Calculations on Sc4RuCo in No. 97 (at 6 GPa) with r2SCAN meta-GGA yield a volume change of -5.491 %.
Calculations on Mn4PAs3 in No. 6 (+1.2% uniaxial strain along [001]) with MACE-MPA-0 (machine-learned potential) yield an average volume per atom of 13.8 A^3/atom.